Calculations on CdSiSb2 (I-42d) with DFT-LDA yield a hole mass (harmonic mean over directions) of 0.058 m_e.